DFT results

According to DD-PBE0 on HSE06 geometries, the Sc_Ga–B_Ga pair in α-GaN (charge +1, spin 1/2, about Cs symmetry, nucleus: Ga with 4 N at 1.92 to 1.94 Å, 1.94 Å from the atom with the most spin, mean of 2 alike) has an e²qQ/h for ⁶⁹Ga of 12.7 MHz and a site spin magnetisation (Voronoi-cell integration) of -0.004 electrons.
According to DD-PBE0 on HSE06 geometries, the Os_Ga defect in β-Ga2O3 in C2/m, monoclinic (charge +2, spin 3/2, on the Ga site with 6 O at a mean 2.00 Å, about Cs symmetry, nucleus: Ga with 4 O at 1.82 to 1.92 Å, 3.39 Å from the atom with the most spin) has an e²qQ/h for ⁶⁹Ga of 27.3 MHz and a site spin magnetisation (Voronoi-cell integration) of 0.005 electrons.
At the hybrid DFT (HSE06) level, the Ga_Zr–Ga_Zr pair in monoclinic ZrO2 in P2_1/c, monoclinic (charge -1, spin 1/2, about C1 symmetry, nucleus: Ga with 6 O at 1.93 to 2.07 Å, part of the defect, 1.98 Å from the atom with the most spin) (remark: this charge is never the stable one) shows an e²qQ/h for ⁶⁹Ga of 15.6 MHz, a η_Q of 0.13, a site spin magnetisation (Voronoi-cell integration) of -0.008 electrons, an atomic s spin population ρ_s (PAW sphere) of -0.004 electrons and an integrated p spin density inside the atomic PAW sphere of -0.006 electrons.
According to hybrid DFT (HSE06), the Ga_Hf–Ga_Hf pair in HfZrO4 in Pc, monoclinic (polar orthorhombic phase, Hf and Zr in alternate (001) planes, charge -1, spin 1/2, about C1 symmetry, nucleus: Ga with 4 O at 1.90 to 1.97 Å, part of the defect, 2.7 Å from the atom with the most spin) (remark: this charge is never the stable one) has an e²qQ/h for ⁶⁹Ga of 23.5 MHz, a η_Q of 0.24, a site spin magnetisation (Voronoi-cell integration) of -0.001 electrons, an atomic s spin population ρ_s (PAW sphere) of -0.001 electrons and an integrated p spin density inside the atomic PAW sphere of -0.002 electrons.
According to PBEsol on HSE06 geometries, the Li_Zn–Al_Zn pair in InGaZnO4 in P2/m, monoclinic (Ga and Zn ordered in rows, charge +1, spin 1/2, about C1 symmetry, nucleus: Ga with 5 O at 1.87 to 2.12 Å, 1.92 Å from the atom with the most spin) (remark: the sign means little, as η is near 1) has an e²qQ/h for ⁶⁹Ga of 6.24 MHz.
At the PBEsol on HSE06 geometries level, the N_i–Ga_Al pair in 2H-AlN (charge +1, spin 1, about Cs symmetry, nucleus: Ga with 4 N at 1.89 to 1.96 Å, part of the defect, 1.96 Å from the atom with the most spin) shows an e²qQ/h for ⁶⁹Ga of 44.7 MHz and a site spin magnetisation (Voronoi-cell integration) of 0.038 electrons.